Calculated properties

1. cubic PtAl2 (space group Fm-3m, No. 225), S at a vacancy trap on the Al sublattice, 4 Pt and 6 Al around the S atom, energy to form the vacancy counted, S2 gas as the S source, removed Al placed in a pure Al reservoir: r2SCAN+rVV10 on rescaled r2SCAN geometries (remark: not checked against measurements) solution energy without ZPE correction 0.76 eV, ZPE-corrected solution energy (ZPE from r2SCAN) 0.77 eV
2. single Ge adatom on diamond(111):H with every top C atom bearing one H: transition-state theory on r2SCAN+rVV10 (remark: this method missed its lab check on barriers; only a scale, as the barrier is under 3 kT) adatom hop rate per path along the easy diffusion direction at 25 °C 8.4e+10 s⁻¹, adatom hop rate per path along the easy diffusion direction at 100 °C 1.4e+11 s⁻¹, adatom hop rate per path along the easy diffusion direction at 250 °C 2.7e+11 s⁻¹, adatom hop rate per path along the easy diffusion direction at 400 °C 3.7e+11 s⁻¹